Simulation summary

We ran a mean-field microkinetic model on rev-vdW-DF2 (worse than guessing on published processes) on thermal ALD of Cu on Cu(111) from Cu(hfac)(cod), then HCHO (doses: 10 Pa for 2 s then 100 Pa for 10 s, with 5 s purges, cod: 1,5-cyclooctadiene, hfac: hexafluoroacetylacetonate) (remark: this model missed its lab check; the precursor already loosens a ligand as it lands; the model has no sink for the precursor's carbon, so any that stays limits growth; no growth of Cu, with solid C favoured; that may be false, as this functional puts deposition too far uphill; not yet steady; a gap in growth may be false, as a full layer can jam in the model) and found that its net Cu GPC at 300 °C is 0.060 atoms/nm² and its net Cu GPC at 400 °C is 0.061 atoms/nm².